Crystal & Case & Method & Remark & Initial-state In 1s core-level shift (CLS) from the mean In binding energy in the defect-free film [eV] & ΔE$_B$(In 1s, initial state) with respect to the same site in the defect-free cell [eV] \\
\hline
low-density non-crystalline InGaZnO$_4$ (mass density 5.53 g/cm³) & In atom (neighbours O at 2.15, 2.20, 2.23, 2.24 and 2.27 Å; H at 1.93 Å; nearest metal In at 3.15 Å; 1.93 Å from the defect) at interstitial H (charge -1; as H on metal; nearest metals In at 1.9 Å, In at 2.0 Å, In at 3.6 Å, In at 3.7 Å and In at 3.7 Å) & r2SCAN meta-GGA & not checked against measurements; a learned potential made the glass; usually not the lowest form at this charge; without the cell's charged background, about 0.2 eV higher per unit of positive charge; with the core hole its sign may differ & -0.04 & 0.01 \\
amorphous In-Ga oxide (In:Ga = 1:5) & In atom (bonded to 6 O; 3.91 Å from the defect) at an O vacancy holding one H (charge +1; as H on metal; the missing O was bonded to 3 Ga; nearest metals Ga at 1.8 Å, Ga at 1.8 Å, Ga at 2.2 Å, Ga at 3.5 Å and Ga at 3.9 Å) & r2SCAN meta-GGA & not checked against measurements; a learned potential made the glass; without the cell's charged background, about 0.2 eV higher per unit of positive charge; with the core hole its sign may differ & -0.19 & 0.12 \\
amorphous multicomponent oxide with In, Ga and Zn cations in a mole ratio of 2:2:1 & In atom (bonded to 6 O; 2.93 Å from the defect) at interstitial H (charge -1; as a hydroxyl; nearest metals In at 2.6 Å, In at 2.8 Å, In at 2.9 Å, Ga at 3.0 Å and In at 3.1 Å) & r2SCAN meta-GGA & not checked against measurements; a learned potential made the glass; the structure isn't a minimum in HSE06; metals trap two of the electrons, and in HSE06 such forms are almost never as stable as charge +1; includes a lasting rearrangement of the glass; without the cell's charged background, about 0.2 eV higher per unit of positive charge; with the core hole its sign may differ & 0.20 & 0.44 \\
a-In-Ga-O (cation ratio In:Ga = 3:1) & In atom (bonded to 5 O; 3.48 Å from the defect) at an O vacancy holding one H (charge -1; as H on metal; the missing O was bonded to 2 In and 2 Ga; nearest metals Ga at 2.0 Å, In at 2.2 Å, In at 2.4 Å, Ga at 2.5 Å and Ga at 3.3 Å) & r2SCAN meta-GGA & not checked against measurements; a learned potential made the glass; it may ionize in a larger cell; metals trap two of the electrons, and in HSE06 such forms are almost never as stable as charge +1; includes a lasting rearrangement of the glass; without the cell's charged background, about 0.2 eV higher per unit of positive charge; with the core hole its sign may differ & -0.08 & 0.01 \\
amorphous multicomponent oxide with In, Ga and Zn cations in a mole ratio of 4:2:3 & In atom (with a share of the trapped electrons; neighbours O at 2.13, 2.18, 2.19 and 2.32 Å; nearest metal In at 2.72 Å; 3.2 Å from the defect) at interstitial H (charge -1; as a hydroxyl; nearest metals Zn at 2.4 Å, Ga at 2.5 Å, Zn at 3.0 Å, In at 3.2 Å and Ga at 3.3 Å) & r2SCAN meta-GGA & not checked against measurements; a learned potential made the glass; it may ionize in a larger cell; metals trap two of the electrons, and in HSE06 such forms are almost never as stable as charge +1; includes a lasting rearrangement of the glass; without the cell's charged background, about 0.2 eV higher per unit of positive charge; with the core hole its sign may differ & 0.07 & -0.51 \\
amorphous In-Ga-Zn oxide (In:Ga:Zn = 4:1:1) & In atom (bonded to 6 O; 4.00 Å from the defect) at an O vacancy holding one H (charge +1; as H on metal; the missing O was bonded to 1 In and 2 Ga; nearest metals Ga at 1.8 Å, In at 2.3 Å, Ga at 2.7 Å, In at 3.6 Å and In at 3.6 Å) & r2SCAN meta-GGA & not checked against measurements; a learned potential made the glass; without the cell's charged background, about 0.2 eV higher per unit of positive charge; with the core hole its sign may differ & -0.47 & -0.41 \\
In$_2$O$_3$ with an amorphous structure & In atom (bonded to 5 O; 3.90 Å from the defect) at an O vacancy (charge +2; the missing O was bonded to 3 In; nearest metals In at 2.5 Å, In at 2.9 Å, In at 3.2 Å, In at 3.6 Å and In at 3.8 Å) & r2SCAN meta-GGA & not checked against measurements; a learned potential made the glass; includes a lasting rearrangement of the glass; without the cell's charged background, about 0.2 eV higher per unit of positive charge; with the core hole its sign may differ & -0.20 & -0.19 \\
amorphous multicomponent oxide with In, Ga and Zn cations in a mole ratio of 2:1:2 & In atom (bonded to 5 O; to 6 O without the defect; 2.54 Å from the defect) at an O vacancy (charge +2; the missing O was bonded to 3 In; nearest metals In at 2.5 Å, In at 2.5 Å, In at 2.5 Å, In at 3.3 Å and Zn at 3.4 Å) & r2SCAN meta-GGA & not checked against measurements; a learned potential made the glass; includes a lasting rearrangement of the glass; without the cell's charged background, about 0.2 eV higher per unit of positive charge; with the core hole its sign may differ & 0.14 & -0.10 \\
amorphous multicomponent oxide with In, Ga and Zn cations in a mole ratio of 2:3:1 & In atom (bonded to 5 O; to 6 O without the defect; 2.53 Å from the defect) at an O vacancy (charge 0; the missing O was bonded to 2 In, 1 Ga and 1 Zn; nearest metals Ga at 1.6 Å, In at 1.7 Å, Zn at 2.1 Å, In at 2.5 Å and In at 3.5 Å) & r2SCAN meta-GGA & not checked against measurements; a learned potential made the glass; with the core hole its sign may differ & 0.15 & 0.26 \\
amorphous multicomponent oxide with In, Ga and Zn cations in a mole ratio of 3:1:1 & In atom (bonded to 5 O; 3.94 Å from the defect) at an O vacancy holding one H (charge +1; as H on metal; the missing O was bonded to 2 In and 1 Ga; nearest metals Ga at 1.6 Å, In at 2.2 Å, In at 2.6 Å, In at 3.2 Å and In at 3.6 Å) & r2SCAN meta-GGA & not checked against measurements; a learned potential made the glass; without the cell's charged background, about 0.2 eV higher per unit of positive charge; with the core hole its sign may differ & -0.12 & 0.09 \\
amorphous multicomponent oxide with In, Ga and Zn cations in a mole ratio of 2:1:1 & In atom (bonded to 5 O; 2.76 Å from the defect) at an O vacancy holding two H (charge +2; as one H on metal and a hydroxyl; the missing O was bonded to 3 In; nearest metals In at 1.9 Å, In at 2.1 Å, In at 2.3 Å, In at 3.1 Å and Ga at 3.3 Å) & r2SCAN meta-GGA & not checked against measurements; a learned potential made the glass; without the cell's charged background, about 0.2 eV higher per unit of positive charge; with the core hole its sign may differ & 0.04 & 0.30 \\
amorphous multicomponent oxide with In, Ga and Zn cations in a mole ratio of 10:1:1 & In atom (neighbours O at 2.01, 2.05, 2.08, 2.26 and 2.34 Å; nearest metal In at 3.27 Å; 2.51 Å from the defect) at an O vacancy (charge +2; the missing O was bonded to 3 In and 1 Zn; nearest metals In at 2.5 Å, In at 2.5 Å, In at 2.6 Å, Zn at 2.7 Å and In at 3.3 Å) & r2SCAN meta-GGA & not checked against measurements; a learned potential made the glass; without the cell's charged background, about 0.2 eV higher per unit of positive charge; with the core hole its sign may differ & 0.14 & 0.30 \\
amorphous multicomponent oxide with In, Ga and Zn cations in a mole ratio of 3:1:2 & In atom (bonded to 5 O; 3.52 Å from the defect) at an O vacancy holding two H (charge +2; as one H on metal and a hydroxyl; the missing O was bonded to 4 In; nearest metals In at 2.0 Å, In at 2.2 Å, In at 2.3 Å, In at 2.5 Å and Ga at 3.5 Å) & r2SCAN meta-GGA & not checked against measurements; a learned potential made the glass; includes a lasting rearrangement of the glass; without the cell's charged background, about 0.2 eV higher per unit of positive charge; with the core hole its sign may differ & 0.10 & 0.38 \\
amorphous In-Ga oxide (In:Ga = 1:1) & In atom (bonded to 5 O and 1 H; to 5 O without the defect; 1.98 Å from the defect) at interstitial H (charge -1; as H on metal; nearest metals Ga at 1.7 Å, In at 2.0 Å, Ga at 3.3 Å, In at 3.3 Å and In at 3.4 Å) & r2SCAN meta-GGA & not checked against measurements; a learned potential made the glass; usually not the lowest form at this charge; without the cell's charged background, about 0.2 eV higher per unit of positive charge; with the core hole its sign may differ & -0.38 & -0.30 \\